Calculated properties

When orthorhombic Cd$_{3}$Zn$_{2}$TeSe$_{4}$ (space group Imm2, orthorhombic) is calculated with r2SCAN+rVV10, the formation energy is -0.70 eV/atom.

When a HgBeTe2(110) slab (space group I-42d) (against: CdTe) is calculated with band alignment (HSE06, as a correction to r2SCAN+rVV10), the barrier for electrons from CdTe by HSE06 is 0.64 eV, the barrier for holes from CdTe by HSE06 is -0.33 eV and the limiting barrier from CdTe by HSE06 is -0.33 eV.